Computed values

hydroxylated HfO₂(-111) in the monoclinic phase, with terminal OH at 2.3 per nm², bridging OH at 2.3 per nm² and H₂O at 2.3 per nm², etch step *Hf + *OH + HF(g) + H2O(g) → *Hf-F + H2O(g) + H2O(g) (HF turning OH into H2O, with H2O as the proton's relay), 1.31 nm² slab cell | r2SCAN+rVV10 | zero-point correction to the co-adsorption energy of both molecules before reaction 0.17 eV | zero-point correction to the reaction energy (from the separated reactants to the separated products) -0.01 eV